NbS (P6_3/mmc), initial structure: wurtzite
functional: LDA (VWN)
calculated E_gap: 0.0 eV

Mg3Zn3Se5Te (P3m1)
functional: DFT-PBEsol
second-order elastic constant C13: 33.92 GPa
second-order elastic constant C33: 91.23 GPa
second-order elastic constant C44: 15.15 GPa
Poisson's ratio νH in the Hill approximation: 0.338
polycrystalline longitudinal sound velocity: 4.243 km s⁻¹
aggregate shear-wave velocity VS: 2.100 km s⁻¹